DFT results

the elementary step SiH2Cl2* → SiH2Cl* + Cl* on CoSi(100) (Co/Si termination) precovered with 1.9 ethylcyclopentadienyl (EtCp) per nm² (in-plane cell area 1.56 nm²) was studied in harmonic transition-state theory on RPBE//rev-vdW-DF2 (remark: the barrier may be too high, as the path starts above the reactants' lowest state), where its log10 of the reverse reaction rate per site in s⁻¹ at unit coverages and 300 °C equals 6.0 and its common logarithm of the reaction probability per surface collision from the gas phase at 300 °C, layer blocking not included equals -4.4.